Calculated properties

VNi12Sb3 in No. 123 was studied in N12, where its formation energy equals -0.30 eV per atom.
Au4Ag3In2 in No. 12 was studied in r2SCAN+SOC, where its formation energy equals -0.13 eV per atom.
ordered Mg0.25Cd0.5Hg0.25Se in No. 121 was studied in GGA-PBEsol, where its formation energy equals -0.63 eV per atom.
Sr6CuAg5Zn6 in No. 189 was studied in WC (remark: doubtful: it includes the strain energy of another functional's geometry), where its formation energy equals -0.17 eV per atom.
ordered Cs1.5Na1.5As in No. 166 was studied in SevenNet-l3i5 (machine-learned potential), where its formation energy equals -0.31 eV per atom.
Ca2PbSnO6 in No. 14 was studied in SCAN+rVV10 (remark: doubtful: it includes the strain energy of another functional's geometry), where its formation energy equals -2.29 eV per atom.
Within PET-OMat-S (machine-learned potential), TiMnSe4 in No. 12 (remark: doubtful: it includes the strain energy of another functional's geometry) is found to have a formation energy of -0.78 eV per atom.
Nb2WSi2 in No. 127 was studied in MACE-MPA-0 (machine-learned potential), where its formation energy equals -0.51 eV per atom.